| Crystal | Space group | Functional | Result |
|---|---|---|---|
| Li2H2Te | Immm | DFT-r2SCAN | conduction-band density-of-states effective mass 0.73 m0; conduction band effective density of states N_c at 300 K 1.6e+19 per cm³; energy difference between the first and second conduction bands 0.96 eV; effective hole mass 1.0 m0; hole density-of-states effective mass 1.4 m0; effective density of states at the valence band edge at 300 K 4.2e+19 per cm³ |
| (C6H4O2)(C6I2F4) | P-1 | r2SCAN+rVV10 | conduction-band density-of-states effective mass 5.6 m0; conduction band effective density of states N_c at 300 K 3.4e+20 per cm³; energy difference between the first and second conduction bands 2.50 eV; effective hole mass 3.3 m0; hole density-of-states effective mass 3.5 m0; effective density of states at the valence band edge at 300 K 1.7e+20 per cm³ |
| trigonal Cl3Fe | P312 | r2SCAN+U+rVV10 | conduction-band density-of-states effective mass 20 m0; conduction band effective density of states N_c at 300 K 2.3e+21 per cm³; splitting between the lowest CB and the next like-spin CB 0.00 eV; effective hole mass 5.4 m0; hole density-of-states effective mass 9.4 m0; effective density of states at the valence band edge at 300 K 7.2e+20 per cm³ |
| monoclinic FGdO3Te | P21/m | DFT-r2SCAN | conduction-band density-of-states effective mass 1.4 m0; conduction band effective density of states N_c at 300 K 4.2e+19 per cm³; splitting between the lowest CB and the next like-spin CB 0.94 eV; separation between the spin-up and spin-down conduction band minima 0.02 eV; effective hole mass 2.0 m0; hole density-of-states effective mass 4.0 m0 |
| monoclinic Li5Ni7O12 | C2 | r2SCAN+U | conduction-band density-of-states effective mass 4.8 m0; conduction band effective density of states N_c at 300 K 2.6e+20 per cm³; splitting between the lowest CB and the next like-spin CB 0.39 eV; separation between the spin-up and spin-down conduction band minima 0.09 eV; effective hole mass 1.9 m0; hole density-of-states effective mass 2.6 m0 |
| triclinic C16H13ClO3S | P-1 | r2SCAN+rVV10 | conduction-band density-of-states effective mass 9.6 m0; conduction band effective density of states N_c at 300 K 7.5e+20 per cm³; energy difference between the first and second conduction bands 0.04 eV; effective hole mass 5.8 m0; hole density-of-states effective mass 8.7 m0; effective density of states at the valence band edge at 300 K 6.4e+20 per cm³ |
| rhombohedral INdS | R-3m | r2SCAN+rVV10 | conduction-band density-of-states effective mass 3.7 m0; conduction band effective density of states N_c at 300 K 1.8e+20 per cm³; energy difference between the first and second conduction bands 0.65 eV; effective hole mass 0.92 m0; hole density-of-states effective mass 0.91 m0; effective density of states at the valence band edge at 300 K 2.2e+19 per cm³ |
| orthorhombic AsLiNiO4 | Imma | r2SCAN+U | conduction-band density-of-states effective mass 0.43 m0; conduction band effective density of states N_c at 300 K 7e+18 per cm³; splitting between the lowest CB and the next like-spin CB 0.35 eV; effective hole mass 2.6 m0; hole density-of-states effective mass 3.6 m0; effective density of states at the valence band edge at 300 K 1.7e+20 per cm³ |
| tetragonal Cu6S8TaV | P-4m2 | DFT-r2SCAN | conduction-band density-of-states effective mass 1.9 m0; conduction band effective density of states N_c at 300 K 6.7e+19 per cm³; energy difference between the first and second conduction bands 0.02 eV; effective hole mass 0.94 m0; hole density-of-states effective mass 2.1 m0; effective density of states at the valence band edge at 300 K 7.8e+19 per cm³ |
| monoclinic AsCuP | P21/c | DFT-r2SCAN | conduction-band density-of-states effective mass 0.64 m0; conduction band effective density of states N_c at 300 K 1.3e+19 per cm³; energy difference between the first and second conduction bands 0.34 eV; effective hole mass 0.53 m0; hole density-of-states effective mass 1.8 m0; effective density of states at the valence band edge at 300 K 6.3e+19 per cm³ |
| orthorhombic CaO3Tc | Pnma | DFT-r2SCAN | conduction-band density-of-states effective mass 2.4 m0; conduction band effective density of states N_c at 300 K 9.1e+19 per cm³; splitting between the lowest CB and the next like-spin CB 0.00 eV; effective hole mass 3.8 m0; hole density-of-states effective mass 12 m0; effective density of states at the valence band edge at 300 K 1e+21 per cm³ |
| Mg2CrWO6 | P21/c | r2SCAN+U | conduction-band density-of-states effective mass 0.70 m0; conduction band effective density of states N_c at 300 K 1.5e+19 per cm³; splitting between the lowest CB and the next like-spin CB 0.45 eV; separation between the spin-up and spin-down conduction band minima 0.59 eV; effective hole mass 2.3 m0; hole density-of-states effective mass 1.5 m0 |
| monoclinic KLiO3Pb | P21/m | DFT-r2SCAN | conduction-band density-of-states effective mass 0.48 m0; conduction band effective density of states N_c at 300 K 8.4e+18 per cm³; energy difference between the first and second conduction bands 1.59 eV; effective hole mass 6.9 m0; hole density-of-states effective mass 10 m0; effective density of states at the valence band edge at 300 K 8.2e+20 per cm³ |
| rhombohedral Cl2HNa | R-3m | DFT-r2SCAN | conduction-band density-of-states effective mass 0.46 m0; conduction band effective density of states N_c at 300 K 7.8e+18 per cm³; energy difference between the first and second conduction bands 1.53 eV; effective hole mass 1.4 m0; hole density-of-states effective mass 7.1 m0; effective density of states at the valence band edge at 300 K 4.7e+20 per cm³ |
| Cu10Zn4FeGe5S20 | C2 | DFT-r2SCAN | conduction-band density-of-states effective mass 4.6 m0; conduction band effective density of states N_c at 300 K 2.5e+20 per cm³; splitting between the lowest CB and the next like-spin CB 0.04 eV; effective hole mass 1.0 m0; hole density-of-states effective mass 1.6 m0; effective density of states at the valence band edge at 300 K 4.9e+19 per cm³ |
| monoclinic C7H12N2O6 | P21 | r2SCAN+rVV10 | conduction-band density-of-states effective mass 2.7 m0; conduction band effective density of states N_c at 300 K 1.1e+20 per cm³; energy difference between the first and second conduction bands 0.68 eV; effective hole mass 3.4 m0; hole density-of-states effective mass 7.7 m0; effective density of states at the valence band edge at 300 K 5.3e+20 per cm³ |
| monoclinic CsGaO4Ti | Cm | DFT-r2SCAN | conduction-band density-of-states effective mass 15 m0; conduction band effective density of states N_c at 300 K 1.5e+21 per cm³; energy difference between the first and second conduction bands 0.04 eV; effective hole mass 22 m0; hole density-of-states effective mass 15 m0; effective density of states at the valence band edge at 300 K 1.5e+21 per cm³ |
| KPuVBr6 | P-31c | r2SCAN+U+rVV10 | conduction-band density-of-states effective mass 22 m0; conduction band effective density of states N_c at 300 K 2.6e+21 per cm³; splitting between the lowest CB and the next like-spin CB 0.00 eV; separation between the spin-up and spin-down conduction band minima 1.66 eV; hole density-of-states effective mass 21 m0; effective density of states at the valence band edge at 300 K 2.4e+21 per cm³ |
| monoclinic C6H12ClNO2 | P21 | r2SCAN+rVV10 | conduction-band density-of-states effective mass 9.7 m0; conduction band effective density of states N_c at 300 K 7.6e+20 per cm³; energy difference between the first and second conduction bands 0.04 eV; effective hole mass 6.9 m0; hole density-of-states effective mass 12 m0; effective density of states at the valence band edge at 300 K 1e+21 per cm³ |
| trigonal CaF6Tc | P312 | DFT-r2SCAN | conduction-band density-of-states effective mass 43 m0; conduction band effective density of states N_c at 300 K 7.1e+21 per cm³; splitting between the lowest CB and the next like-spin CB 0.00 eV; hole density-of-states effective mass 40 m0; effective density of states at the valence band edge at 300 K 6.4e+21 per cm³; valence-band separation E_v1 − E_v2 within the VBM spin channel 0.00 eV |
| KTlWS4 | P21/m | r2SCAN+rVV10 | conduction-band density-of-states effective mass 1.7 m0; conduction band effective density of states N_c at 300 K 5.4e+19 per cm³; energy difference between the first and second conduction bands 0.17 eV; effective hole mass 1.3 m0; hole density-of-states effective mass 2.4 m0; effective density of states at the valence band edge at 300 K 9.1e+19 per cm³ |
| monoclinic GeLi2Se4U | P2/m | DFT-r2SCAN | conduction-band density-of-states effective mass 4.3 m0; conduction band effective density of states N_c at 300 K 2.2e+20 per cm³; splitting between the lowest CB and the next like-spin CB 0.15 eV; effective hole mass 1.6 m0; hole density-of-states effective mass 4.4 m0; effective density of states at the valence band edge at 300 K 2.3e+20 per cm³ |
| BaAgMgF6 | C2/m | DFT-r2SCAN | conduction-band density-of-states effective mass 19 m0; conduction band effective density of states N_c at 300 K 2.1e+21 per cm³; splitting between the lowest CB and the next like-spin CB 3.87 eV; effective hole mass 12 m0; hole density-of-states effective mass 11 m0; effective density of states at the valence band edge at 300 K 9.1e+20 per cm³ |
| rhombohedral Br8HgLi3Tl3 | R-3m | r2SCAN+rVV10 | conduction-band density-of-states effective mass 0.67 m0; conduction band effective density of states N_c at 300 K 1.4e+19 per cm³; energy difference between the first and second conduction bands 0.44 eV; effective hole mass 0.77 m0; hole density-of-states effective mass 1.2 m0; effective density of states at the valence band edge at 300 K 3.4e+19 per cm³ |